DFT results

Formula  Space group  System  Functional  Remark  Result
alpha-GeTe  R3m  S on Te's site, in the growth that favours it most, with chemical potentials relative to the elements of -0.6 eV for S and -0.08 eV for Te  r²SCAN+rVV10 with HSE06 band edges  the defect may not keep this charge in a larger cell; not checked against measurements  formation energy with Fermi level at valence band top (charge -1) 1.48 eV
the gas-phase reaction CH3NHCH2CH2N(CH3)CH3 → CH3NHCHCH2 + HN(CH3)2  -  -  r²SCAN-D4//PBE0-D3(BJ)  not checked against measurements  reaction enthalpy at 298 K 40.5 kJ/mol